DFT results

Nb12Ga3Si [Pmmm, no. 47] by r2SCAN meta-GGA => avg. Bader charge (Nb) 0.33 e, avg. Bader charge (Ga) -0.90 e, avg. Bader charge (Si) -1.20 e
CsK2Cu2F7 [I4/mmm] by r²SCAN+U => avg. Bader charge (Cs) 0.91 e, avg. Bader charge (K) 0.90 e, avg. Bader charge (Cu) 1.44 e, avg. Bader charge (F) -0.80 e
Bi2Ti2O7 [Fd-3m] by r2SCAN meta-GGA => avg. Bader charge (Bi) 2.03 e, avg. Bader charge (Ti) 2.38 e, avg. Bader charge (O) -1.26 e
NaCeO(AsO4) [C2/c, no. 15] by r2SCAN meta-GGA => avg. Bader charge (Na) 0.91 e, avg. Bader charge (Ce) 2.45 e, avg. Bader charge (As) 2.83 e, avg. Bader charge (O) -1.24 e
Sc4MgCu5 [P4/mmm, no. 123] by r2SCAN meta-GGA => avg. Bader charge (Sc) 1.50 e, avg. Bader charge (Mg) 1.53 e, avg. Bader charge (Cu) -1.50 e
RbEuAsS3 [P21/c, no. 14] by r²SCAN+rVV10 => avg. Bader charge (Rb) 0.82 e, avg. Bader charge (Eu) 1.52 e, avg. Bader charge (As) 0.72 e, avg. Bader charge (S) -1.02 e
KCeCu2P2 [P-3m1, no. 164] by r2SCAN meta-GGA => avg. Bader charge (K) 0.77 e, avg. Bader charge (Ce) 1.62 e, avg. Bader charge (Cu) 0.02 e, avg. Bader charge (P) -1.21 e
Sr2AuAs [Amm2, no. 38] by r²SCAN+rVV10 => avg. Bader charge (Sr) 1.39 e, avg. Bader charge (Au) -1.20 e, avg. Bader charge (As) -1.58 e
MgCu4Zn8 [I4/mmm] by r2SCAN meta-GGA => avg. Bader charge (Mg) 1.61 e, avg. Bader charge (Cu) -0.32 e, avg. Bader charge (Zn) -0.04 e
BaCaIn2I6 [R3, no. 146] by r²SCAN+rVV10 => avg. Bader charge (Ba) 1.51 e, avg. Bader charge (Ca) 1.53 e, avg. Bader charge (In) 0.65 e, avg. Bader charge (I) -0.72 e
Cm2O2Se [P-3m1, no. 164] by r2SCAN meta-GGA => mean net atomic charge of curium from Bader analysis 1.98 e, avg. Bader charge (O) -1.35 e, avg. Bader charge (Se) -1.26 e
PdCuAu2 [Fm-3m, no. 225] by r2SCAN meta-GGA => avg. Bader charge (Pd) 0.05 e, avg. Bader charge (Cu) 0.42 e, avg. Bader charge (Au) -0.23 e
WFe2Ni2 [C2/m, no. 12] by r2SCAN meta-GGA => avg. Bader charge (W) 0.44 e, avg. Bader charge (Fe) 0.16 e, avg. Bader charge (Ni) -0.38 e
NaOs2F11 [I4/mcm] by r2SCAN meta-GGA => avg. Bader charge (Na) 0.94 e, avg. Bader charge (Os) 2.76 e, avg. Bader charge (F) -0.59 e
CaReO4Cl·2H2O [Cmcm, no. 63] by r2SCAN meta-GGA => avg. Bader charge (Ca) 1.70 e, avg. Bader charge (Re) 2.99 e, avg. Bader charge (O) -1.06 e, avg. Bader charge (H) 0.61 e, avg. Bader charge (Cl) -0.75 e
NaSrMg2F7 [Imma, no. 74] by r2SCAN meta-GGA => avg. Bader charge (Na) 0.91 e, avg. Bader charge (Sr) 1.72 e, avg. Bader charge (Mg) 1.79 e, avg. Bader charge (F) -0.89 e
BaSr2Ag2Sn2 [R-3m, no. 166] by r2SCAN meta-GGA => avg. Bader charge (Ba) 1.32 e, avg. Bader charge (Sr) 1.27 e, avg. Bader charge (Ag) -0.65 e, avg. Bader charge (Sn) -1.29 e
Au3Se5 [P1, no. 1] by r²SCAN+rVV10 => avg. Bader charge (Au) 0.11 e, avg. Bader charge (Se) -0.07 e
C16H13ClO3S [P-1, no. 2] by r²SCAN+rVV10 => avg. Bader charge (C) 0.04 e, avg. Bader charge (H) 0.07 e, avg. Bader charge (O) -1.30 e, avg. Bader charge (S) 2.70 e, avg. Bader charge (Cl) -0.25 e
YMg2Zn [Cmcm, no. 63] by r2SCAN meta-GGA => avg. Bader charge (Y) 1.39 e, avg. Bader charge (Mg) 0.88 e, avg. Bader charge (Zn) -3.07 e
C8H7N3O [P21/c] by r²SCAN+rVV10 => avg. Bader charge (C) 0.37 e, avg. Bader charge (H) 0.18 e, avg. Bader charge (O) -1.24 e, avg. Bader charge (N) -0.99 e
Sr2MgAsP [Cmc21, no. 36] by r²SCAN+rVV10 => avg. Bader charge (Sr) 1.41 e, avg. Bader charge (Mg) 1.56 e, avg. Bader charge (As) -2.19 e, avg. Bader charge (P) -2.18 e
La2CuN [Cmcm, no. 63] by r2SCAN meta-GGA => avg. Bader charge (La) 1.39 e, avg. Bader charge (Cu) -0.96 e, avg. Bader charge (N) -1.81 e
W4Cr2Al3C3 [C2/c] by r2SCAN meta-GGA => avg. Bader charge (W) 0.29 e, avg. Bader charge (Cr) 0.68 e, avg. Bader charge (Al) 0.75 e, avg. Bader charge (C) -1.60 e